First-principles data

With DFT-r2SCAN, we obtain for Au2SnBi in Pmma, No. 51 (remark: doubtful) a D(E) averaged from about 0.4 eV below to about 0.4 eV above E_F of 0.386 states/eV per atom.

Calculations on C7H7ClO4 in P-1, No. 2 (at 0.5 GPa) with r²SCAN+D3(BJ) (remark: doubtful: two programs disagree under rVV10) yield a harmonic mean of the directional hole effective masses of 4.402 m_e.

Calculations on RaO in P6_3/mmc, No. 194 with HSE06+BSE yield a median optical transition energy of 6.650 eV.

With DFT-PBEsol, we obtain for Al2F3 in C2/m, No. 12 a ΔE_f of -2.41 eV per atom.